Crystal, Space group, Method, Formation energy [eV/atom]
AlIn3As2P2, "Amm2, orthorhombic", DFT (PBE), -0.3